First-principles data

Cd2 Hg2 S3 Se1 [Pmm2, orthorhombic] by DFT (LDA) → ΔH<sub>f</sub> -0.43 eV per atom
W4Ag [I4/mmm] by DFT (PBEsol) (remark: doubtful: it includes the strain energy of another functional's geometry) → ΔH<sub>f</sub> 0.46 eV per atom
Fe1 H4 Na1 [Cmmm, orthorhombic] by DFT (LDA) → ΔH<sub>f</sub> -0.02 eV per atom
Al1 Ga1 In2 Se6 [R3, rhombohedral] by DFT (PBE) (remark: doubtful: it includes the strain energy of another functional's geometry) → ΔH<sub>f</sub> -0.50 eV per atom
Ru3 Si2 Th1 [P6/mmm, hexagonal] by DFT (PBEsol) → ΔH<sub>f</sub> -0.75 eV per atom
zinc-blende ZnS [F-43m, cubic] by LAK (remark: doubtful: it includes the strain energy of another functional's geometry) → ΔH<sub>f</sub> -1.10 eV per atom [observed: formation enthalpy = -206 kJ/mol (sphalerite, 298 K)]
MgO [R-3m] by WC → ΔH<sub>f</sub> -2.82 eV per atom [observed: MgO (periclase): formation enthalpy = -143.81 kcal/mol, or -3.1181 eV/atom (single crystal, 298.15 K, macrocrystal)]
Hg5 Se2 Te3 [Cm, monoclinic] by WC (remark: doubtful: it includes the strain energy of another functional's geometry) → ΔH<sub>f</sub> -0.18 eV per atom
Ga3 In1 Se4 [P3m1, trigonal] by PBE+D3(BJ) → ΔH<sub>f</sub> -0.52 eV per atom
B4 P5 Sc1 [R3m, rhombohedral] by PET-OMat-S (machine-learned potential) → ΔH<sub>f</sub> -0.35 eV per atom
Hf1 Si2 Ta1 [P4/mmm, tetragonal] by r2SCAN+rVV10 → ΔH<sub>f</sub> -0.32 eV per atom
PbBi2TiO6 [Pmm2] by DFT (r2SCAN) → ΔH<sub>f</sub> -1.75 eV per atom
Ag2 Cu3 Ni1 Sn2 [Pm, monoclinic] by PET-OMat-S (machine-learned potential) → ΔH<sub>f</sub> 0.02 eV per atom
Cr1 N3 Ti1 V1 [P-3m1, trigonal] by DFT (LDA) (remark: doubtful: it includes the strain energy of another functional's geometry) → ΔH<sub>f</sub> -1.39 eV per atom
Ge2 Hf1 N4 Zr1 [Pmm2, orthorhombic] by MACE-MPA-0 (machine-learned potential) → ΔH<sub>f</sub> -0.42 eV per atom
Sn2S3Te [P3m1] by PBE+D3(BJ) → ΔH<sub>f</sub> -0.37 eV per atom